Simulation summary

When an O atom (bonded to 2 In and 2 Zn; 3.44 Å from the defect) at interstitial H (charge +1; as a hydroxyl; nearest metals Zn at 2.4 Å, In at 2.7 Å, In at 2.9 Å, Zn at 2.9 Å and In at 2.9 Å) in a-InGaZnO4 is calculated with r2SCAN (remark: such values missed their lab check; a learned potential made the glass; includes a lasting rearrangement of the glass), the quadrupole coupling C_Q of ¹⁷O is -2.53 MHz and the field-gradient asymmetry η is 0.26.